Simulation summary

GaN (space group P63mc) with 1.39% Ge occupancy of the Ga sites (6.1×10²⁰ Ge atoms per cm³), periodically repeated neutral dopants, lattice constants fixed at the undoped r2SCAN values, no SOC by LAK on r2SCAN geometries (remark: not checked against measurements) => root-mean-square matrix element for electron scattering by dopants, multiplied by the cell volume, at wavevector transfer 0.40 Å⁻¹ and 0.65 eV from the band edge 110 eV Å³
dipolar dissociation (DD) channel e⁻ + BOCl2 → Cl⁻ + [BOCl]⁺ + e⁻ (gas phase) by ωB97M-V//ωB97X-D3(BJ) (remark: not checked against measurements) => 0 K thermochemical threshold energy 9.84 eV
amorphous In-Ga-Zn oxide (In:Ga:Zn = 2:1:3), O atom (bonded to 3 In and 1 Zn; 2.81 Å from the defect) at an O vacancy (charge 0; the missing O was bonded to 2 In and 1 Zn; nearest metals Zn at 1.7 Å, In at 1.9 Å, In at 2.1 Å, In at 3.3 Å and Zn at 3.5 Å) by DFT (r2SCAN) (remark: such values missed their lab check; a learned potential made the glass; it may ionize in a larger cell) => ¹⁷O quadrupolar coupling constant C_Q -0.95 MHz, asymmetry parameter of the nuclear quadrupole interaction 0.71
F atom adsorbed on the amorphous Al2O3 surface at 7.2 OH/nm², coverage of 0.90 nm⁻² by RPBE-D3//r2SCAN+rVV10 (remark: not checked against measurements; one small patch, and a learned potential made the glass; the surface is metastable, as it has a lower form; a bond of the surface opens) => adsorption energy, negative when adsorption is favourable -2.52 eV, adsorption energy relative to ½ F2 -1.54 eV
gaseous YCl3(OH2)⁺, doublet, cation of: aquatrichloroyttrium by ωB97X-D3(BJ) => q_Hirshfeld(Y) 0.90 e, minimum Hirshfeld atomic charge q(Cl) -0.21 e, most positive stockholder (Hirshfeld) charge of any Cl atom 0.00 e, Hirshfeld charge on the aqua ligand 0.33 e, Hirshfeld spin on Y 0.01, lowest integrated spin density on a single Cl atom (Hirshfeld partitioning) 0.00
the gas-phase dissociation Sb(vinyl)2⁺ → Sb(vinyl) + C2H3⁺ by ωB97M-V//ωB97X-D3(BJ) (remark: not checked against measurements) => energy of dissociation at 0 K 4.00 eV
fcc Al(111) / one sheet of graphene / fcc Al(111) junction, listed from the bottom up, matched at 3:4:3 surface cells, strained by up to 0.2%, each crystal's close-packed rows turned from the last one's by 30° then 30°, the two leads twinned, taking the sheet's zigzag rows by r2SCAN+rVV10 (remark: the same calculation in r2SCAN missed its lab check; an idealized interface) => work of adhesion (between the graphene and the upper Al) 0.35 J/m²
2H-tungsten(IV) selenide, complex formed by interstitial hydrogen and interstitial hydrogen (H_i–H_i), 2H polytype, at the measured lattice, charge 0, atom: Se with 3 W at 2.50 to 2.52 Å, 2.2 Å from the defect by DFT (r2SCAN) => ground-state partial charge on selenium from Bader analysis -0.54 e, Bader charge difference Δq of Se (defective minus pristine crystal) 0.00 e
monoclinic gallia [C2/m], monoclinic β-Ga₂O₃ type, a > c > b, β = 104°, under uniaxial compressive stress along [010] by DFT (r2SCAN) (remark: past the first instability in r2SCAN) => strain energy at 24% compressive strain 941.3 meV per atom, strain energy at 26% compressive strain 1169.8 meV per atom, strain energy at 28% compressive strain 1441.0 meV per atom, strain energy at 30% compressive strain 1760.3 meV per atom
near-interfacial H_i defect in an a-HfO2/a-In3GaZn2O8 stack, 0.2 Å from interface 1 in a-HfO2, bonded to 1 O for q = +1 and to 1 In + 1 Zn for q = -1 by hybrid DFT (HSE06) (remark: one site in one model) => net magnetic moment (spin only) in charge state -1 0.00 μ_B, shortest interatomic distance from the H atom to a bonded neighbour, Zn, charge state -1 1.749 Å, q_IAO(H), charge state -1 -0.32 e
amorphous MoO3 with 4.1 OH per nm² (a model of molybdenum's native oxide), reaction OH* + BuSH → SBu* + H2O (BuSH = butanethiol), 1.46 nm² cell, gas at 10 Pa by transition-state theory on HSE06-D3(BJ)//r2SCAN+rVV10 (remark: r2SCAN+rVV10 missed its lab check on sticking probabilities; one patch of a glass that a learned potential made; with estimated vibrations) => log10(net TOF / s⁻¹) at 150 °C, without competing reactions -10.5, log10(net TOF / s⁻¹) at 250 °C, without competing reactions -8.0, log10(net TOF / s⁻¹) at 350 °C, without competing reactions -6.3, log10(net TOF / s⁻¹) at 450 °C, without competing reactions -5.0
Nb + O⁺ dissociation channel of gas-phase NbO⁺ by ωB97M-V//ωB97X-D3(BJ) (remark: not checked against measurements) => energy of dissociation at 0 K 14.19 eV
gas-phase dissociative ionization e⁻ + Hf(NMe2)2(OH)2 → Hf(NMe2)(OH)2⁺ + NMe2 + 2 e⁻ by r2SCAN-D4//ωB97X-D3(BJ) (remark: not checked against measurements) => 0 K thermochemical threshold energy 9.71 eV
model native oxide of Cu: Cu2O(100), bridging OH coverage 5.6 per nm², tetrakis(dimethylamido)hafnium adsorbed on a full inhibitor layer of 3-hexyne (bound by hexyne + H* → C6H11*; 2.8 per nm²), less one molecule per cell,, 1.43 nm² slab cell, gas phase at 10 Pa by transition-state theory on HSE06-D3(BJ)//r2SCAN+rVV10 (remark: not checked against measurements; with estimated vibrations) => log10 θ_mol,eq (fractional, non-reactive) at 250 °C -7.5
TiN(100) (clean surface), reaction WF6 → WF5* + F* at a full inhibitor layer of bis(dimethylamino)dimethylsilane (bound by SiMe2(NMe2)2 → SiC4H12N* + C2H6N*; 1.1 per nm²), slab cell with a surface area of 1.78 nm² by r2SCAN+rVV10 (remark: not checked against measurements) => saddle-point energy relative to the isolated reactants -2.80 eV, Ea from the adsorbed state 0.67 eV, inhibitor-induced shift in transition-state energy (inhibited minus uninhibited surface, each at its best site) 0.32 eV, E(adsorbed products) − E(separated reactants) -4.66 eV
elemental silicon-I, interstitial hydrogen (H_i), charge 0, spin 1/2, about D3d symmetry, nucleus: Si with 1 H at 1.62 Å and 3 Si at 2.32 Å, with the most spin, mean of 2 alike by DD-PBE0 on HSE06 geometries (remark: this charge is never the stable one; probably depends on the cell's size; the isotropic part lacks core polarization) => isotropic ²⁹Si hyperfine parameter A_iso -78.6 MHz, ²⁹Si anisotropic HFCC A_aniso (A∥ = A_iso + 2A_aniso) -20.2 MHz